When Mo4 Na4 O16 Zr1 [I41/a] is calculated with r²SCAN with spin–orbit coupling, the valence spin splitting is 0.00 meV, the valence spin splitting coefficient α is 0.00 eV Å, the conduction spin splitting is 0.00 meV and the conduction spin splitting coefficient α is 0.00 eV Å.

When Se5 Te1 Y4 [C2/m] is calculated with r²SCAN with spin–orbit coupling, the valence spin splitting is 0.00 meV, the valence spin splitting coefficient α is 0.00 eV Å, the conduction spin splitting is 0.00 meV and the conduction spin splitting coefficient α is 0.00 eV Å.

When C10H6CdN10O6 [C2/c] is calculated with r²SCAN with spin–orbit coupling, the valence spin splitting is 0.00 meV, the valence spin splitting coefficient α is 0.00 eV Å, the conduction spin splitting is 0.00 meV and the conduction spin splitting coefficient α is 0.00 eV Å.

We ran r²SCAN with spin–orbit coupling on Ac2 Cs1 F7 [Cmmm] and found that its valence spin splitting is 0.00 meV, its valence spin splitting coefficient α is 0.00 eV Å, its conduction spin splitting is 0.00 meV and its conduction spin splitting coefficient α is 0.00 eV Å.

When Bi2 Cl9 Fr3 [P-3m1] is calculated with r²SCAN with spin–orbit coupling, the valence spin splitting is 0.00 meV, the valence spin splitting coefficient α is 0.00 eV Å, the conduction spin splitting is 0.00 meV and the conduction spin splitting coefficient α is 0.00 eV Å.

When Cl2 Hg1 Na2 O1 [Cmcm] is calculated with r²SCAN with spin–orbit coupling, the valence spin splitting is 0.00 meV, the valence spin splitting coefficient α is 0.00 eV Å, the conduction spin splitting is 0.00 meV and the conduction spin splitting coefficient α is 0.00 eV Å.

We ran r²SCAN with spin–orbit coupling on Fr1 Li1 Po2 Zn1 [I-4m2] and found that its valence spin splitting is 5 meV, its valence spin splitting coefficient α is 0.51 eV Å, its conduction spin splitting is 1 meV and its conduction spin splitting coefficient α is 0.22 eV Å.

When Tutton salt Rb2Zn(SO4)2·6H2O is calculated with r²SCAN with spin–orbit coupling, the valence spin splitting is 0.00 meV, the valence spin splitting coefficient α is 0.00 eV Å, the conduction spin splitting is 0.00 meV and the conduction spin splitting coefficient α is 0.00 eV Å.

We ran r²SCAN with spin–orbit coupling on NaTlBeCl4 [P21/m] and found that its valence spin splitting is 0.00 meV, its valence spin splitting coefficient α is 0.00 eV Å, its conduction spin splitting is 0.00 meV and its conduction spin splitting coefficient α is 0.00 eV Å.

When skutterudite Ge3Ir2S3 is calculated with r²SCAN with spin–orbit coupling, the valence spin splitting is 0.00 meV, the valence spin splitting coefficient α is 0.00 eV Å, the conduction spin splitting is 0.00 meV and the conduction spin splitting coefficient α is 0.00 eV Å.

We ran r²SCAN with spin–orbit coupling on Cs1 I4 [P21/c] and found that its valence spin splitting is 0.00 meV, its valence spin splitting coefficient α is 0.00 eV Å, its conduction spin splitting is 0.00 meV and its conduction spin splitting coefficient α is 0.00 eV Å.

We ran r²SCAN with spin–orbit coupling on KLiCeSe3 [P21/m] and found that its valence spin splitting is 0.00 meV, its valence spin splitting coefficient α is 0.00 eV Å, its conduction spin splitting is 0.00 meV and its conduction spin splitting coefficient α is 0.00 eV Å.